{"formula": "F-covered bixbyite In2O3(111) with 3.4 F atoms per nm²", "case": "reaction In* + 3 F* + 3 C2H6(g) → In vacancy + In(C2H5)3(g) + 3 HF(g) at a top In atom (originally bonded to 3 O and 3 F), lateral cell area of 1.78 nm²", "xc": "r2SCAN+rVV10", "remark": "this method missed its lab check on which materials etch", "net reaction energy per atom removed [eV]": 9.60}
{"formula": "fluorinated β-phase Ga2O3(010) with 11.6 F per square nanometre", "case": "reaction Ga* + 3 F* + 2 Hacac(g) → Ga vacancy + GaF(acac)2(g) + 2 HF(g) at a top Ga atom (originally bonded to 3 F and 2 O), lateral cell area of 1.37 nm²", "xc": "RPBE//r2SCAN+rVV10", "remark": "r2SCAN+rVV10 missed its lab check on which materials etch; the surface is metastable, as it has a lower form", "net reaction energy per atom removed [eV]": 1.76}
{"formula": "NiCl2(10-14) plus one NiCl2 unit", "case": "reaction Ni* + 2 Cl* + 2 NH3(g) → NiCl2(NH3)2(g) at the added Ni atom (originally bonded to 4 Cl), lateral cell area of 1.44 nm²", "xc": "r2SCAN+rVV10", "remark": "not checked against measurements; another spin state is close in energy", "net reaction energy per atom removed [eV]": -1.01}
{"formula": "fluorinated alpha-Al2O3(0001), 15.3 F/nm²", "case": "reaction Al* + 3 F* + 2 Sn(acac)2(g) → Al vacancy + AlF(acac)2(g) + 2 SnF(acac)(g) at a top Al atom (originally bonded to 3 O and 3 F), lateral cell area of 1.37 nm²", "xc": "ωB97M-V//r2SCAN+rVV10", "remark": "r2SCAN+rVV10 missed its lab check on which materials etch", "net reaction energy per atom removed [eV]": 3.19}
{"formula": "β-ZrF4(100) decorated with a single ZrF4 unit", "case": "reaction Zr* + 4 F* + 2 pyridine(g) → ZrF4(py)2(g) (py = pyridine) at the added Zr atom (originally bonded to 6 F), lateral cell area of 1.54 nm²", "xc": "r2SCAN+rVV10", "remark": "not checked against measurements", "net reaction energy per atom removed [eV]": -0.12}
{"formula": "chlorinated monoclinic HfO2(-111), with 9.2 Cl per nm²", "case": "reaction Hf* + 4 Cl* + 2 CO(g) → Hf vacancy + HfCl4(CO)2(g) at a top Hf atom (originally bonded to 4 O and 3 Cl), 1.31 nm² cell", "xc": "rev-vdW-DF2//r2SCAN+rVV10", "remark": "not checked against measurements; includes the strain of a crowded layer; may include a rearrangement of the surface", "net reaction energy per atom removed [eV]": 0.26}
{"formula": "five-coordinate site of α-AlF3(01-12)", "case": "reaction Al* + 3 F* + 2 Al(CH3)3(g) → Al vacancy + 3 AlF(CH3)2(g) at a top Al atom (originally bonded to 5 F), lateral cell area of 1.92 nm²", "xc": "HSE06-D3(BJ)//r2SCAN+rVV10", "remark": "r2SCAN+rVV10 missed its lab check on which materials etch", "net reaction energy per atom removed [eV]": 4.69}
{"formula": "CoCl2 (10-14)", "case": "reaction Co* + 2 Cl* + NMe3(g) → Co vacancy + CoCl2(NMe3)(g) at a top Co atom (originally bonded to 5 Cl), lateral cell area of 1.49 nm²", "xc": "HSE06-D3(BJ)//r2SCAN+rVV10", "remark": "not checked against measurements", "net reaction energy per atom removed [eV]": 1.69}
{"formula": "clean (-111) facet of m-HfO2", "case": "reaction Hf* + 4 CF3COOH(g) → Hf vacancy holding 4 H + Hf(CF3COO)4(g) at a top Hf atom (originally bonded to 6 O), lateral cell area of 1.31 nm²", "xc": "rev-vdW-DF2//r2SCAN+rVV10", "remark": "r2SCAN+rVV10 missed its lab check on which materials etch", "net reaction energy per atom removed [eV]": -1.52}
{"formula": "fluorinated wurtzite ZnO(10-10), with 11.9 F per nm²", "case": "reaction Zn* + 2 F* + CH3COOH(g) → Zn vacancy + ZnF(CH3COO)(g) + HF(g) at a top Zn atom (originally bonded to 4 F and 1 O), 1.34 nm² cell", "xc": "HSE06-D3(BJ)//r2SCAN+rVV10", "remark": "r2SCAN+rVV10 missed its lab check on which materials etch; the surface is metastable, as it has a lower form", "net reaction energy per atom removed [eV]": 2.37}
{"formula": "ZnF2 bulk", "sg": "P42/mnm", "case": "etch reaction ZnF2(s) + Hhfac(g) → ZnF(hfac)(g) + HF(g)", "xc": "HSE06-D3(BJ)//r2SCAN+rVV10", "remark": "only r2SCAN+rVV10 has a lab check's verdict", "net reaction energy per atom removed [eV]": 2.05}
{"formula": "bulk LiF", "sg": "Fm-3m", "case": "etch reaction LiF(s) + H(Me2amd)(g) → Li(Me2amd)(g) + HF(g) (Me2amd = N,N'-dimethylacetamidinate)", "xc": "r2SCAN+rVV10", "net reaction energy per atom removed [eV]": 3.44}
{"formula": "ScF3(100) at its sixfold site", "case": "reaction Sc* + 3 F* + Sn(acac)2(g) → Sc vacancy + ScF2(acac)(g) + SnF(acac)(g) at a top Sc atom (originally bonded to 6 F), 1.62 nm² cell", "xc": "RPBE//r2SCAN+rVV10", "remark": "r2SCAN+rVV10 missed its lab check on which materials etch; includes a rearrangement of the surface; the vacancy's form may be peculiar to r2SCAN+rVV10", "net reaction energy per atom removed [eV]": 2.97}
{"formula": "GaF3(01-12) plus one GaF3 unit", "case": "reaction Ga* + 3 F* + 2 CH4(g) → GaF(CH3)2(g) + 2 HF(g) at the added Ga atom (originally bonded to 6 F), lateral cell area of 2.01 nm²", "xc": "ωB97M-V//r2SCAN+rVV10", "remark": "r2SCAN+rVV10 missed its lab check on which materials etch", "net reaction energy per atom removed [eV]": 4.28}
{"formula": "bare bixbyite Y2O3(111) surface", "case": "reaction Y* + 3 HCl(g) + NH3(g) → Y vacancy holding 3 H + YCl3(NH3)(g) at a top Y atom (originally bonded to 5 O), lateral cell area of 1.94 nm²", "xc": "RPBE//r2SCAN+rVV10", "remark": "not checked against measurements", "net reaction energy per atom removed [eV]": -1.91}
{"formula": "pristine rutile SnO2(110)", "case": "reaction Sn* + 4 HCOOH(g) → Sn vacancy holding 4 H + Sn(HCOO)4(g) at a top Sn atom (originally bonded to 5 O), lateral cell area of 1.29 nm²", "xc": "r2SCAN+rVV10", "remark": "this method missed its lab check on which materials etch; sensitive to the slab's thickness; the last uptake includes an O atom's return to its site", "net reaction energy per atom removed [eV]": -2.19}
{"formula": "LaCl3 (10-10)", "case": "reaction La* + 3 Cl* + 2 PMe3(g) → La vacancy + LaCl3(PMe3)2(g) at a top La atom (originally bonded to 8 Cl), lateral cell area of 1.96 nm²", "xc": "r2SCAN+rVV10", "remark": "not checked against measurements", "net reaction energy per atom removed [eV]": 2.69}
{"formula": "ZrF4 bulk", "sg": "C2/c", "case": "etch reaction ZrF4(s) + 2 NH3(g) → ZrF2(NH2)2(g) + 2 HF(g)", "xc": "r2SCAN+rVV10", "net reaction energy per atom removed [eV]": 5.15}
{"formula": "LaF3 bulk", "sg": "P-3c1", "case": "etch reaction LaF3(s) + 3 H2(g) → LaH3(g) + 3 HF(g)", "xc": "r2SCAN+rVV10", "net reaction energy per atom removed [eV]": 12.24}
{"formula": "HfF4 bulk", "sg": "C2/c", "case": "etch reaction HfF4(s) + iPrOH(g) → HfF3(OiPr)(g) + HF(g)", "xc": "rev-vdW-DF2//r2SCAN+rVV10", "remark": "only r2SCAN+rVV10 has a lab check's verdict", "net reaction energy per atom removed [eV]": 2.29}
{"formula": "NiF2(110)", "case": "reaction Ni* + 2 F* + 2 Al(CH3)3(g) → Ni vacancy + Ni(CH3)2(g) + 2 AlF(CH3)2(g) at a top Ni atom (originally bonded to 5 F), 1.20 nm² cell", "xc": "HSE06-D3(BJ)//r2SCAN+rVV10", "remark": "r2SCAN+rVV10 missed its lab check on which materials etch; another spin state is close in energy", "net reaction energy per atom removed [eV]": 3.71}
{"formula": "MgF2(110)", "case": "reaction Mg* + 2 F* + 2 NH3(g) → Mg vacancy + MgF2(NH3)2(g) at a top Mg atom (originally bonded to 5 F), 1.58 nm² cell", "xc": "rev-vdW-DF2//r2SCAN+rVV10", "remark": "not checked against measurements", "net reaction energy per atom removed [eV]": 3.33}
{"formula": "amorphous AlOF", "case": "reaction Al* + 3 F* + HBr(g) → Al vacancy + AlF2Br(g) + HF(g) at a top Al atom (originally bonded to 4 F and 2 O), in a rebuilt form of the surface, 1.39 nm² cell", "xc": "HSE06-D3(BJ)//r2SCAN+rVV10", "remark": "r2SCAN+rVV10 missed its lab check on which materials etch; one site of one small amorphous model", "net reaction energy per atom removed [eV]": 5.41}
{"formula": "fluorinated monoclinic ZrO2(-111), with 18.0 F per nm²", "case": "reaction Zr* + 4 F* + NH3(g) → Zr vacancy + ZrF4(NH3)(g) at a top Zr atom (originally bonded to already come out onto the surface, 6.4 Å from its site, and has 6 F), in a rebuilt form of the surface, 1.33 nm² cell", "xc": "HSE06-D3(BJ)//r2SCAN+rVV10", "remark": "not checked against measurements; the surface has many rebuilt forms, and lower ones may exist; the surface is metastable, as it has a lower form", "net reaction energy per atom removed [eV]": 1.46}